{"compound": "alpha-gallium nitride", "system": "vacant N lattice site, in the q = +1 charge state", "method": "r2SCAN", "remark": "a lower structure may have been missed; this charge state may not be the stable one", "gallium–vacancy separation for the 3 closest gallium atoms [Å]": 1.96, "separation between the vacancy and its 4th closest Ga atom [Å]": 2.00}